Calculated properties

Calculations on interstitial manganese in w-AlN with DD-RSH-CAM yield a distance from the Mn atom to its nearest neighbour, N (charge +4) of 1.98 Å, a distance from the Mn atom to its nearest neighbour, N (charge +3) of 1.93 Å, a distance from the Mn atom to its nearest neighbour, N (charge +2) of 2.03 Å, a distance from the Mn atom to its nearest neighbour, N (charge +1) of 2.05 Å, a distance from the Mn atom to its nearest neighbour, N (charge 0) of 2.07 Å and a distance from the Mn atom to its nearest neighbour, N (charge -2) of 1.93 Å. With r2SCAN, we obtain for interstitial Mn in alpha-Si3N4 (P31c) a distance from the Mn atom to its nearest neighbour, N (charge +1) of 2.39 Å, a distance from the Mn atom to its nearest neighbour, N (charge 0) of 2.28 Å and a distance from the Mn atom to its nearest neighbour, Si (charge -4) of 2.19 Å.